With r2SCAN+rVV10//rev-vdW-DF2, we obtain for scission of surface-bound CH3C into surface-bound CH3 and a carbon adatom on Ir(211) (remark: the same calculation in rev-vdW-DF2 missed its lab check) an activation barrier from the adsorbed reactant of 1.51 eV.
With DD-r2SCAN, we obtain for Al on C's site in 4H-SiC in P63mc (in its lowest form at each charge) (remark: the same atoms are lower as another defect; not checked against measurements) a lowest principal value of the elastic dipole (positive if it expands the crystal) (charge 0) of 19.8 eV, a middle principal value of the elastic dipole (positive if it expands the crystal) (charge 0) of 29.5 eV and a highest principal value of the elastic dipole (positive if it expands the crystal) (charge 0) of 32.1 eV.
Calculations on an O atom (of a hydroxyl; neighbours Zn at 1.97 Å (which has 4 O), Zn at 2.18 Å (4 O), In at 2.20 Å (6 O); H at 0.974 Å; 0.97 Å from the defect) at interstitial H (charge -1; as a hydroxyl; nearest metals Zn at 2.5 Å, Zn at 2.6 Å, In at 2.7 Å, Ga at 3.0 Å and Zn at 3.0 Å) in amorphous In-Ga-Zn-O (In:Ga:Zn = 1:3:6) with HSE06 on r2SCAN geometries (remark: such values missed their lab check; a learned potential made the glass; it may ionize in a larger cell; metals trap two of the electrons, and in HSE06 such forms are almost never as stable as charge +1; includes a lasting rearrangement of the glass) yield a quadrupole coupling C_Q of ¹⁷O of -6.25 MHz and a field-gradient asymmetry η of 0.75.
With ωB97M-V//r2SCAN+rVV10, we obtain for the reaction N-AlEt2* + NH3 → N-AlEt(NH2)* + C2H6 (co-reactant's ligand exchange; following N-H* + AlEt3 → N-AlEt2* + C2H6; the grafted Al is bonded to one N and two NH2 of the surface) on β-Si3N4(0001) terminated with 6.0 NH2 and 6.0 NH groups per nm² (1.50 nm² supercell) (remark: not checked against measurements) an adsorption energy before reaction (negative if bound) of -0.34 eV, a reaction energy (from the separated reactants to the separated products) of -0.96 eV, a reaction energy (from the separated reactants to the separated products, at the best site found) of -1.17 eV, a reaction energy (from the separated reactants to the adsorbed products, before desorption) of -1.22 eV and a desorption energy of the gaseous product of 0.26 eV.
With r2SCAN on rescaled PBEsol geometries, we obtain for a free-standing (110) slab, 0.8 nm thick, of cubic CoAl in Pm-3m (4 layers of atoms, upper face decorated with ordered oxygen adatoms at an areal density of 8.9 nm⁻²) a density of states at the Fermi level (per atom of the conductor) of 0.668 states/(eV atom).
With r2SCAN with HSE06 band edges, we obtain for an iron-for-aluminum substitution in monoclinic ordered Sc0.125Al0.875N in Cm (ordered alloy, Wyckoff position 2a, coordinated by 4 N at an average distance of 1.91 Å) (remark: less sure for a partly filled d or f shell; the host's gap may be too narrow; this method missed its lab check) a transition level above valence band (+2/+1) of 0.60 eV, a transition level below conduction band (+2/+1) of 4.75 eV, a transition level above valence band (+1/0) of 1.05 eV, a transition level below conduction band (+1/0) of 4.30 eV, a transition level above valence band (0/-1) of 3.52 eV and a transition level below conduction band (0/-1) of 1.82 eV.
With rev-vdW-DF2, we obtain for SiH3Cl adsorbed on Ni/Si-terminated NiSi(111) precovered with 1.9 (Cp) per nm² (1.54 nm² cell) (remark: an adsorbed state may be short-lived) a net Bader charge on the adsorbate of -0.10 e, a work function change on adsorption of 0.34 eV and a highest harmonic wavenumber of the adsorbate of 2200 cm-1.
Calculations on the reaction CrO2(NH2)2(g) + e⁻ → CrO2(NH2)⁻(g) + NH2(g) with ωB97M-V//ωB97X-D3(BJ) (remark: not checked against measurements; unsure, as CCSD(T) disagrees; the double hybrid and the other functionals disagree; a structure keeps a stray imaginary mode) yield a thermochemical threshold energy at 0 K of 0.13 eV.
Calculations on the gas-phase ion-pair formation e⁻ + Si(iPr)Cl2 → Si(iPr)Cl⁺ + Cl⁻ + e⁻ with r2SCAN-D4//ωB97X-D3(BJ) (remark: not checked against measurements) yield a thermochemical threshold energy at 0 K of 8.04 eV.
With r2SCAN on r2SCAN+rVV10 geometries, we obtain for intact adsorbed 3-hexyne on Mo(110), with half a layer of O in threefold hollows (2×1) (coverage 0.89 per nm²) (remark: a bond of the surface opens) a work function with the adsorbate of 4.53 eV.
Calculations on the fourth transition state in the aqueous cleavage of the Si-N bond of Si(NH2)2F-NHSiH3 (a cluster model of silicon nitride) by F⁻ (6 further explicit waters, etchant at 1 mol/L, associative path; at this point: 2 H transfers) with ωB97M-V/SMD//B3LYP-D4 yield a Si-N Wiberg bond order (bond to the leaving group) of 0.77, an intrinsic atomic orbital charge on the central Si of 1.82 e and an intrinsic atomic orbital charge on the leaving N of -1.18 e.
With r2SCAN with HSE06 band edges + a polaron self-interaction correction, we obtain for a zinc-for-aluminum substitution in wurtzite AlN in P6_3mc (remark: such peaks were too low in GaN; this method missed its lab check on levels) an emission peak if radiative (electron capture at charge 0) of 3.78 eV.